[DFT-r2SCAN] CuLi5Y4La2 in I4/mmm, no. 139: formation energy = 0.1 eV/atom